Simulation summary

B2 RuAl (Pm-3m), (110) facet, film thickness 6.4 Å by GGA-PBEsol -> mean density of states in a window of roughly ±0.2 eV centred on EF 1.002 states/eV per atom
Sn4C3Ge (P3m1), (11-20) facet, film thickness 3.8 Å by GGA-PBE -> nearest-neighbor distance averaged over all atoms 2.142 Å, height difference between the highest and lowest nuclei in the film 3.518 Å, shortest interatomic distance d_min 2.068 Å